Calculated properties

With r2SCAN+rVV10, we obtain for C14H16N2OPd (P-1) a number of electrons in occupied 2p states per N atom of 3.4, an occupied N 2p band center relative to the valence band maximum of -5.12 eV, a number of electrons in occupied 1s states per H atom of 0.7, an occupied H 1s band center relative to the valence band maximum of -5.73 eV, a number of electrons in occupied 4d states per Pd atom of 8.8 and an occupied Pd 4d band center relative to the valence band maximum of -1.15 eV.

Calculations on Rh3 Ti4 Zn1 (P4/mmm) with r2SCAN meta-GGA yield a number of electrons in occupied 3d states per Ti atom of 2.8, a barycentre of the filled part of the Ti 3d band referenced to the Fermi energy of -2.26 eV, a number of electrons in occupied 4d states per Rh atom of 8.3, a barycentre of the filled part of the Rh 4d band referenced to the Fermi energy of -3.43 eV, a number of electrons in occupied 3d states per Zn atom of 9.9 and a barycentre of the filled part of the Zn 3d band referenced to the Fermi energy of -7.32 eV.

Calculations on Ca1 F9 Ni2 Tl3 (P-3m1) with r2SCAN+U yield a number of electrons in occupied 6s states per Tl atom of 1.9, an occupied Tl 6s band center relative to the valence band maximum of -2.02 eV, a number of electrons in occupied 6p states per Tl atom of 0.5, an occupied Tl 6p band center relative to the valence band maximum of -3.23 eV, a number of electrons in occupied 3d states per Ni atom of 8.1 and an occupied Ni 3d band center relative to the valence band maximum of -2.05 eV.

With r2SCAN meta-GGA, we obtain for half-Heusler GdNiBi a number of electrons in occupied 6s states per Bi atom of 1.6, an occupied Bi 6s band center relative to the valence band maximum of -11.33 eV, a number of electrons in occupied 6p states per Bi atom of 3.6 and an occupied Bi 6p band center relative to the valence band maximum of -3.05 eV.

Calculations on Li6 Mn1 O24 P6 V3 (P1) with r2SCAN+U yield a number of electrons in occupied 2p states per O atom of 5.1 and an occupied O 2p band center relative to the valence band maximum of -4.48 eV.

Calculations on Ga1 Ni5 Zn4 (P4/mmm) with r2SCAN meta-GGA yield a number of electrons in occupied 4p states per Ga atom of 2.6 and a barycentre of the filled part of the Ga 4p band referenced to the Fermi energy of -4.81 eV.

Calculations on C8H12Cl2CuN6 (P21/c) with r2SCAN+rVV10 yield a number of electrons in occupied 3d states per Cu atom of 9.3, an occupied Cu 3d band center relative to the valence band maximum of -1.97 eV, a number of electrons in occupied 2p states per C atom of 2.7, an occupied C 2p band center relative to the valence band maximum of -5.49 eV, a number of electrons in occupied 2p states per N atom of 3.3 and an occupied N 2p band center relative to the valence band maximum of -5.17 eV.

Calculations on luzonite-type In0.25Ga0.75N with r2SCAN meta-GGA yield a number of electrons in occupied 5s states per In atom of 0.7, an occupied In 5s band center relative to the valence band maximum of -5.78 eV, a number of electrons in occupied 5p states per In atom of 1.0, an occupied In 5p band center relative to the valence band maximum of -2.89 eV, a number of electrons in occupied 4s states per Ga atom of 0.8 and an occupied Ga 4s band center relative to the valence band maximum of -7.18 eV.

With r2SCAN+rVV10, we obtain for Cl1 Po1 Rh1 (C2/m) a number of electrons in occupied 4d states per Rh atom of 8.1, an occupied Rh 4d band center relative to the valence band maximum of -1.93 eV, a number of electrons in occupied 6p states per Po atom of 3.8, an occupied Po 6p band center relative to the valence band maximum of -3.04 eV, a number of electrons in occupied 3p states per Cl atom of 5.4 and an occupied Cl 3p band center relative to the valence band maximum of -4.26 eV.

With r2SCAN+rVV10, we obtain for K4 Nb2 O1 S10 (Pca21) a number of electrons in occupied 3p states per S atom of 4.4 and an occupied S 3p band center relative to the valence band maximum of -2.70 eV.

With r2SCAN meta-GGA, we obtain for Cu2 Mg2 Sc3 (Cmmm) a number of electrons in occupied 3d states per Sc atom of 2.0, a barycentre of the filled part of the Sc 3d band referenced to the Fermi energy of -1.35 eV, a number of electrons in occupied 3d states per Cu atom of 9.7 and a barycentre of the filled part of the Cu 3d band referenced to the Fermi energy of -3.50 eV.

Calculations on La1 Pd2 Sn1 (P63/mmc) with r2SCAN meta-GGA yield a number of electrons in occupied 5s states per Sn atom of 1.4, a barycentre of the filled part of the Sn 5s band referenced to the Fermi energy of -7.86 eV, a number of electrons in occupied 5p states per Sn atom of 2.8 and a barycentre of the filled part of the Sn 5p band referenced to the Fermi energy of -2.76 eV.

Calculations on Dy3 Se4 (I-43d) with r2SCAN meta-GGA yield a number of electrons in occupied 5d states per Dy atom of 2.0, a number of electrons in occupied 4p states per Se atom of 4.6 and a barycentre of the filled part of the Se 4p band referenced to the Fermi energy of -4.94 eV.

Calculations on Ba1 Ge1 Hf1 O5 (C2/c) with r2SCAN meta-GGA yield a number of electrons in occupied 4p states per Ge atom of 1.0, an occupied Ge 4p band center relative to the valence band maximum of -3.82 eV, a number of electrons in occupied 2p states per O atom of 5.1 and an occupied O 2p band center relative to the valence band maximum of -1.91 eV.

With r2SCAN meta-GGA, we obtain for La6CN3F2 (C2/m) a number of electrons in occupied 2p states per N atom of 3.9, a barycentre of the filled part of the N 2p band referenced to the Fermi energy of -3.06 eV, a number of electrons in occupied 2p states per F atom of 5.5 and a barycentre of the filled part of the F 2p band referenced to the Fermi energy of -8.11 eV.

Calculations on O10 Pa4 Pu1 (R-3m) with r2SCAN meta-GGA yield a number of electrons in occupied 5f states per Pu atom of 5.3, a barycentre of the filled part of the Pu 5f band referenced to the Fermi energy of -1.06 eV, a number of electrons in occupied 2p states per O atom of 4.6 and a barycentre of the filled part of the O 2p band referenced to the Fermi energy of -5.90 eV.

With r2SCAN+U, we obtain for Cr2 Nb1 O24 P6 Ti3 (P1) a number of electrons in occupied 3p states per P atom of 1.0, an occupied P 3p band center relative to the valence band maximum of -7.76 eV, a number of electrons in occupied 2p states per O atom of 5.0 and an occupied O 2p band center relative to the valence band maximum of -5.56 eV.

Calculations on Ga1 Pd6 Pt3 (P21/m) with r2SCAN meta-GGA yield a number of electrons in occupied 4d states per Pd atom of 9.3, a barycentre of the filled part of the Pd 4d band referenced to the Fermi energy of -2.78 eV, a number of electrons in occupied 5d states per Pt atom of 9.0, a barycentre of the filled part of the Pt 5d band referenced to the Fermi energy of -2.94 eV, a number of electrons in occupied 4s states per Ga atom of 1.1 and a barycentre of the filled part of the Ga 4s band referenced to the Fermi energy of -7.25 eV.

With r2SCAN meta-GGA, we obtain for Ir3Si5 (P21/c) a number of electrons in occupied 5d states per Ir atom of 8.1, an occupied Ir 5d band center relative to the valence band maximum of -3.92 eV, a number of electrons in occupied 3p states per Si atom of 2.7 and an occupied Si 3p band center relative to the valence band maximum of -4.69 eV.

With r2SCAN meta-GGA, we obtain for Ba1 O3 Pd2 (I41/amd) a number of electrons in occupied 5p states per Ba atom of 5.9, an occupied Ba 5p band center relative to the valence band maximum of -12.08 eV, a number of electrons in occupied 4d states per Pd atom of 8.6, an occupied Pd 4d band center relative to the valence band maximum of -2.41 eV, a number of electrons in occupied 2p states per O atom of 5.0 and an occupied O 2p band center relative to the valence band maximum of -3.66 eV.

Calculations on ordered Hf0.5Ti0.5Ir (Cmcm) with r2SCAN meta-GGA yield a number of electrons in occupied 5d states per Hf atom of 3.0, a barycentre of the filled part of the Hf 5d band referenced to the Fermi energy of -3.37 eV, a number of electrons in occupied 3d states per Ti atom of 2.8, a barycentre of the filled part of the Ti 3d band referenced to the Fermi energy of -2.68 eV, a number of electrons in occupied 5d states per Ir atom of 8.0 and a barycentre of the filled part of the Ir 5d band referenced to the Fermi energy of -3.44 eV.

With r2SCAN meta-GGA, we obtain for Be2 Cs1 F8 In1 (C2/m) a number of electrons in occupied 5p states per Cs atom of 5.9, an occupied Cs 5p band center relative to the valence band maximum of -3.79 eV, a number of electrons in occupied 5s states per In atom of 0.4, an occupied In 5s band center relative to the valence band maximum of -5.27 eV, a number of electrons in occupied 5p states per In atom of 0.5 and an occupied In 5p band center relative to the valence band maximum of -3.53 eV.

Calculations on Ba1 O7 P2 Pb1 (Pnma) with r2SCAN meta-GGA yield a number of electrons in occupied 3p states per P atom of 1.1, an occupied P 3p band center relative to the valence band maximum of -4.89 eV, a number of electrons in occupied 2p states per O atom of 5.1 and an occupied O 2p band center relative to the valence band maximum of -2.40 eV.

Calculations on Cs2TlScBr6 (R-3) with r2SCAN+rVV10 yield a number of electrons in occupied 4p states per Br atom of 5.5 and an occupied Br 4p band center relative to the valence band maximum of -1.56 eV.

With r2SCAN meta-GGA, we obtain for Ba2 La1 O6 Sb1 (Fm-3m) a number of electrons in occupied 5s states per Sb atom of 0.7, an occupied Sb 5s band center relative to the valence band maximum of -6.79 eV, a number of electrons in occupied 5p states per Sb atom of 1.1, an occupied Sb 5p band center relative to the valence band maximum of -3.68 eV, a number of electrons in occupied 2p states per O atom of 5.1 and an occupied O 2p band center relative to the valence band maximum of -1.51 eV.

With r2SCAN meta-GGA, we obtain for RhPt2Zn (P4/mmm) a number of electrons in occupied 4d states per Rh atom of 8.2, a barycentre of the filled part of the Rh 4d band referenced to the Fermi energy of -2.74 eV, a number of electrons in occupied 5d states per Pt atom of 9.1, a barycentre of the filled part of the Pt 5d band referenced to the Fermi energy of -3.47 eV, a number of electrons in occupied 3d states per Zn atom of 10 and a barycentre of the filled part of the Zn 3d band referenced to the Fermi energy of -7.38 eV.

With r2SCAN meta-GGA, we obtain for Hf1 P4 Sc1 Zr2 (P2/m) a number of electrons in occupied 3d states per Sc atom of 1.9, a barycentre of the filled part of the Sc 3d band referenced to the Fermi energy of -3.36 eV, a number of electrons in occupied 5d states per Hf atom of 3.1, a number of electrons in occupied 4d states per Zr atom of 3.1, a barycentre of the filled part of the Zr 4d band referenced to the Fermi energy of -3.58 eV and a number of electrons in occupied 3p states per P atom of 3.9.

Calculations on In2 Ir2 Sr1 (P21/m) with r2SCAN meta-GGA yield a number of electrons in occupied 5d states per Ir atom of 8.2, a barycentre of the filled part of the Ir 5d band referenced to the Fermi energy of -2.27 eV, a number of electrons in occupied 5s states per In atom of 1.3, a barycentre of the filled part of the In 5s band referenced to the Fermi energy of -5.87 eV, a number of electrons in occupied 5p states per In atom of 2.1 and a barycentre of the filled part of the In 5p band referenced to the Fermi energy of -3.03 eV.

With r2SCAN+rVV10, we obtain for C16H8In2O10 (I4122) a number of electrons in occupied 2p states per C atom of 2.6, an occupied C 2p band center relative to the valence band maximum of -4.67 eV, a number of electrons in occupied 2p states per O atom of 4.7 and an occupied O 2p band center relative to the valence band maximum of -3.24 eV.

With r2SCAN+rVV10, we obtain for Co2TiSe3 (P21/m) a number of electrons in occupied 3d states per Co atom of 7.7, a barycentre of the filled part of the Co 3d band referenced to the Fermi energy of -2.59 eV, a number of electrons in occupied 3d states per Ti atom of 2.9, a barycentre of the filled part of the Ti 3d band referenced to the Fermi energy of -2.65 eV, a number of electrons in occupied 4p states per Se atom of 4.5 and a barycentre of the filled part of the Se 4p band referenced to the Fermi energy of -3.71 eV.

With r2SCAN+U, we obtain for Bi2 Mg1 Ni1 O6 (P21/c) a number of electrons in occupied 6s states per Bi atom of 1.5, a barycentre of the filled part of the Bi 6s band referenced to the Fermi energy of -9.01 eV, a number of electrons in occupied 6p states per Bi atom of 1.2, a barycentre of the filled part of the Bi 6p band referenced to the Fermi energy of -4.64 eV, a number of electrons in occupied 3d states per Ni atom of 8.2 and a barycentre of the filled part of the Ni 3d band referenced to the Fermi energy of -3.26 eV.

With r2SCAN meta-GGA, we obtain for Hf1 Pt1 Rh1 Zn1 (F-43m) a number of electrons in occupied 3d states per Zn atom of 10 and a barycentre of the filled part of the Zn 3d band referenced to the Fermi energy of -7.54 eV.